[r²SCAN] Y6CrGe2S14(011) surface [P1], terminated by S over S and Y: mean specific surface energy = 0.66 J m⁻², mean direction-averaged surface stress (tensile positive) = 1.5 N/m
[DD-RSH-CAM] orthorhombic AgAlO2, Mn substitutional on Al (remark: further charges may be stable): ε(0/+) − Ev = 1.13 eV, Ec − ε(0/+) = 2.77 eV
[r²SCAN with HSE06 band edges] BaGeSi3O9 [P-6c2], H in an interstitial position, optimal growth conditions for forming the defect: midgap formation energy = 1.22 eV
[r²SCAN] Zr3CoNiIrAl3 [P-6], (11-21) surface, ending in NiAl over Zr and, on the other side, ending in CoIr over 2 Zr: mean specific surface energy = 1.97 J m⁻², mean direction-averaged surface stress (tensile positive) = 1.8 N/m